{"formula": "bare Mo(110) surface", "case": "surface Mo atom (bonded to 10 Mo, and to Ti and Br of the adsorbate; 0.1 Å below the adsorbate-free surface's top heavy atom; one of 2 alike) beside intact adsorbed TiBr4, coverage 0.89 × 10¹⁴ cm⁻²", "xc": "r2SCAN+rVV10", "remark": "partly dissociated, with a bond stretched by over 18%; at best metastable, as a reacted form is lower", "shortest Mo–Mo bond length [Å]": 2.59, "maximum bond distance r_max(Mo–Mo) [Å]": 3.21, "substrate–adsorbate bond distance d(Mo–Ti) [Å]": 2.51, "substrate–adsorbate bond distance d(Mo–Br) [Å]": 2.74}